First-principles data

formula & space group & system & measured & theory & remark & result \\
\hline
CaMg$_{2}$MnS$_{4}$ & I4/mmm & - & - & r²SCAN & - & mean phonon frequency (Ca) 218 cm-1; mean phonon frequency (Mg) 190 cm-1; mean phonon frequency (Mn) 128 cm-1; mean phonon frequency (S) 219 cm-1 \\
SrCa(O$_{2}$)$_{2}$ & C2/m & CB electrons & - & r²SCAN with spin–orbit coupling & - & Seebeck coefficient at 600 K (doping 1e+18 per cm³) -706 μV/K; Seebeck coefficient at 600 K (doping 1e+19 per cm³) -508 μV/K; Seebeck coefficient at 600 K (doping 1e+20 per cm³) -310 μV/K; Seebeck coefficient at 600 K (doping 1e+21 per cm³) -120 μV/K \\
MnSc$_{2}$Se$_{2}$S$_{2}$ & Cm & calculated at 300 K & - & r²SCAN & - & lattice thermal conductivity within one 100 nm grain (a) 1.4 W/(m K); lattice thermal conductivity within one 100 nm grain (b) 3.0 W/(m K); lattice thermal conductivity within one 100 nm grain (c) 1.6 W/(m K) \\
AgIn(SeO4)2 & C2/m & electrons & - & HSE06 with spin–orbit coupling & - & Seebeck coefficient at 300 K (doping 1e+18 per cm³) -380 μV/K; Seebeck coefficient at 300 K (doping 1e+19 per cm³) -192 μV/K; Seebeck coefficient at 300 K (doping 1e+20 per cm³) -57 μV/K \\
Cd$_{2}$SnGeAs$_{4}$ & I-4 & calculated at 600 K & - & r²SCAN+rVV10 & - & median free path (heat carriers) 94 nm; median speed (heat carriers) 2.1 km/s; median lifetime (heat carriers) 44 ps \\
gamma-WO$_{3}$ & - & - & - & r²SCAN & - & vibrational free energy (50 K) 75 meV/atom; vibrational free energy (100 K) 73 meV/atom; vibrational free energy (200 K) 64 meV/atom; vibrational free energy (298 K) 48 meV/atom; vibrational free energy (600 K) -36 meV/atom; vibrational free energy (1000 K) -201 meV/atom \\
Mg$_{6}$Cu$_{16}$Si$_{7}$ & Fm-3m & - & - & r²SCAN & - & plasma energy 4.5 eV; root mean square Fermi speed 0.75 ×10⁶ m/s; coupling weighted logarithmic mean phonon energy 21 meV; coupling weighted root mean square phonon energy 26 meV; lambda times mean square phonon energy 140 meV²; phonon energy below which half of lambda lies 21 meV \\
TaO(PO4) & P4/n & - & - & r²SCAN & - & electron Frohlich coupling 3.56; electron polaron binding 331 meV; electron polaron mass 5.0 m_e; hole Frohlich coupling 3.73; hole polaron binding 348 meV; mean longitudinal polar phonon 88 meV \\
Zr$_{5}$Ir$_{3}$ & P6$_{3}$/mcm & - & - & r²SCAN & - & resistivity rise at 300 K 0.35 % per K; resistivity at 77 K 22 μΩ cm; resistivity of 8nm wire along best of three axes at 300 K 68 μΩ cm; current weighted mean free path at 300 K 1.8 nm; Drude lifetime at 300 K 5.7 fs; electronic thermal conductivity by Wiedemann Franz at 300 K 6.3 W/(m K) \\
AgCd$_{2}$GaSe$_{4}$ & Pm & CB electrons & - & r²SCAN with spin–orbit coupling & The undoped crystal's own electrons and holes change the coefficient by 10 μV/K or more up to 10²⁰ per cm³ at 300 K, up to 10²⁰ at 600 K and up to 10²⁰ at 900 K, and the second set's often at heavier doping and lower temperature too. Those values, of which some even have their sign reversed, hang on the gap, and on giving electrons and holes the same relaxation time. r2SCAN usually makes a gap too narrow. HSE06 gives these bands a gap of 0.02 eV & Seebeck coefficient at 900 K (doping 1e+18 per cm³) -14 μV/K; Seebeck coefficient at 900 K (doping 1e+19 per cm³) -18 μV/K; Seebeck coefficient at 900 K (doping 1e+20 per cm³) -53 μV/K \\
layered LiNbO$_{2}$ & - & holes & - & PBEsol on HSE06 bands & - & drift mobility at 300 K (a) 140 cm²/(V s); drift mobility at 300 K (c) 52 cm²/(V s) \\
Bi$_{3}$ScSe$_{6}$ & P2$_{1}$/m & CB electrons & - & HSE06 with spin–orbit coupling & - & highest power factor over relaxation time (300 K) 6.7 ×10¹⁰ W/(m K² s); highest power factor over relaxation time (600 K) 11 ×10¹⁰ W/(m K² s); highest power factor over relaxation time (900 K) 13 ×10¹⁰ W/(m K² s) \\
Rb$_{2}$Al$_{2}$Si$_{3}$O$_{10}$ & Fdd2 & - & - & r²SCAN & signs depend on the cell's orientation & Pockels coefficient (r33) 1.60 pm/V; Pockels coefficient (r13) 0.70 pm/V; Pockels coefficient (r23) -0.60 pm/V; Pockels coefficient (r51) 0.41 pm/V; Pockels coefficient (r42) 0.05 pm/V \\
Na$_{2}$CrH$_{2}$F$_{8}$ & C2/m & - & - & r²SCAN+U & - & rms displacement at 298 K (H, a) 0.141 Å; rms displacement at 298 K (H, b) 0.185 Å; rms displacement at 298 K (H, c) 0.158 Å; rms displacement at 298 K (F, a) 0.121 Å; rms displacement at 298 K (F, b) 0.138 Å; rms displacement at 298 K (F, c) 0.131 Å \\
B1 HoP & - & - & - & r²SCAN with spin–orbit coupling & The undoped crystal's own electrons and holes change the coefficient by 10 μV/K or more up to 10²⁰ per cm³ at 300 K, up to 10²¹ at 600 K and up to 10²¹ at 900 K, and the second set's often at heavier doping and lower temperature too. Those values, of which some even have their sign reversed, hang on the overlap, and on giving electrons and holes the same relaxation time. r2SCAN can close a real gap. In the DFT code and without spin-orbit coupling, HSE06 gives these bands no gap & undoped carriers of each sign (300 K) 3.2e+20 per cm³; undoped carriers of each sign (600 K) 3.4e+20 per cm³; undoped carriers of each sign (900 K) 3.7e+20 per cm³ \\
S & P3221 & - & S (orthorhombic, Fddd): Debye temperature = 165 K (0 to 10 K, calorimetric) & r²SCAN+rVV10 & - & highest phonon frequency 505 cm-1; mean phonon frequency 233 cm-1; Debye temperature of the mean phonon frequency 448 K; widest phonon gap 75 cm-1; zero point energy 43.4 meV/atom; isochoric specific heat at 298 K 0.678 J/(g K) \\